DFT results

According to r2SCAN+rVV10, a free-standing (110) slab of tetragonal (P42/nmc) ZrO2 with 6 cation layers (ε∥ = +3% (biaxial), both faces clean, symmetry constraints on, (hkl) in the 3.6 × 3.6 × 5.2 Å setting) (remark: not checked against measurements; keeps its phase only while its symmetry is held) has a surface stress along the 5.24 Å cell edge (tensile positive) of 3.47 N/m, a surface stress σs perpendicular to the 5.24 Å cell vector (negative if compressive) of 6.86 N/m and a shear surface stress abs(f12) (axis 1 along the 5.24 Å lattice vector) of 0.01 N/m.